DFT results

Compound, Theory, Hf-Cl bond length in the transition state (breaking bond) [Å], Modulus of the imaginary harmonic frequency of the transition structure on a rigid slab [1/cm], net Bader charge of the adsorbate at the transition state [e], Zero-point energy correction to the forward activation energy [eV]
decomposition of chemisorbed or physisorbed HfH(NH₂)Cl to surface-bound HfH(NH₂) and Cl on Hf/N-terminated HfN(100), rev-vdW-DF2, 3.47, 63, -0.87, -0.02